When the gas-phase insertion Zn(CH3)2 + SiCl2 → Zn(SiCl2CH3)(CH3) is calculated with ωB97M-V on a saddle from the learned potential OrbMol-v2 (remark: not checked against measurements; DFT didn't confirm this saddle), the electronic energy change from the separated reactants to the transition structure on the singlet potential energy surface is -14.7 kJ mol⁻¹.
We ran PBE0-D3(BJ) on a saddle from the learned potential OrbMol-v2 on the formation of RuO₂(SiH₃O)₂ from RuO₄ and Si₂H₆ via gas-phase addition (remark: not checked against measurements; DFT didn't confirm this saddle) and found that its electronic energy change from the separated reactants to the transition structure on the singlet potential energy surface is 53.9 kJ mol⁻¹.
We ran r2SCAN-D4 on a saddle from the learned potential OrbMol-v2 on the gas-phase oxidative addition of NH₃ to MoBr₄ to form MoH(NH₂)Br₄ (remark: not checked against measurements; DFT didn't confirm this saddle) and found that its transition-state electronic energy relative to the separated reactants (triplet path) is 182.2 kJ/mol.
When the gas-phase silylation NbCl5 + Si2H6 → Nb(SiH3)Cl4 + SiH3Cl is calculated with PBE0-D3(BJ) on a saddle from the learned potential OrbMol-v2 (remark: not checked against measurements; DFT didn't confirm this saddle), the electronic energy change from the separated reactants to the transition structure on the singlet potential energy surface is 102.7 kJ mol⁻¹.
We ran ωB97M-V on a saddle from the learned potential OrbMol-v2 on the formation of RuH(BH₂O)F₄ from RuOF₄ and BH₃ via gas-phase addition (remark: not checked against measurements; DFT didn't confirm this saddle) and found that its transition-state energy without ZPE or thermal corrections vs. the free reactants (singlet route, step 1 of 2) is 20.1 kJ mol⁻¹ and its transition-state energy without ZPE or thermal corrections vs. the free reactants (singlet route, step 2 of 2) is -8.2 kJ mol⁻¹.
When the formation of RuO₃(NH₂)(OH) from RuO₄ and NH₃ via gas-phase addition is calculated with PW6B95-D3(BJ) on a saddle from the learned potential OrbMol-v2 (remark: not checked against measurements; DFT didn't confirm this saddle), the electronic energy change from the separated reactants to the transition structure on the singlet potential energy surface is 139.3 kJ mol⁻¹.
When the formation of MoH(SiH₃O)Cl₄ from MoOCl₄ and SiH₄ via gas-phase addition is calculated with PW6B95-D3(BJ) on a saddle from the learned potential OrbMol-v2 (remark: not checked against measurements; DFT didn't confirm this saddle), the electronic energy change from the separated reactants to the transition structure on the singlet potential energy surface is 106.5 kJ mol⁻¹.
We ran PW6B95-D3(BJ) on a saddle from the learned potential OrbMol-v2 on the gas-phase ligand exchange IrF6 + BH3 → IrHF5 + BH2F (remark: not checked against measurements; DFT didn't confirm this saddle; strong spin-orbit coupling is left out) and found that its transition-state electronic energy relative to the separated reactants (quartet path, step 1 of 2) is -22.2 kJ/mol.
When the gas-phase oxidative addition of H₂O to CuCl to form CuH(OH)Cl is calculated with PBE0-D3(BJ) on a saddle from the learned potential OrbMol-v2 (remark: not checked against measurements; DFT didn't confirm this saddle), the electronic energy change from the separated reactants to the transition structure on the singlet potential energy surface is 118.1 kJ mol⁻¹.
When TiCl₄ + SiF₂ → Ti(SiClF₂)Cl₃ (insertion, gas phase) is calculated with PW6B95-D3(BJ) on a saddle from the learned potential OrbMol-v2 (remark: not checked against measurements; DFT didn't confirm this saddle), the electronic energy change from the separated reactants to the transition structure on the singlet potential energy surface is -10.0 kJ mol⁻¹.
When the gas-phase insertion Si2H6 + SiH2 → Si3H8 is calculated with PW6B95-D3(BJ) on a saddle from the learned potential OrbMol-v2 (remark: not checked against measurements; DFT didn't confirm this saddle), the electronic energy change from the separated reactants to the transition structure on the singlet potential energy surface is -78.0 kJ mol⁻¹.
When the gas-phase ligand exchange Cu(acac)2 + AlCl3 → Cu(acac)Cl + Al(acac)Cl2 (acac: acetylacetonate) is calculated with r2SCAN-D4 on a saddle from the learned potential OrbMol-v2 (remark: not checked against measurements; DFT didn't confirm this saddle), the saddle-point electronic energy relative to the reactant asymptote on the doublet potential energy surface is -110.8 kJ mol⁻¹.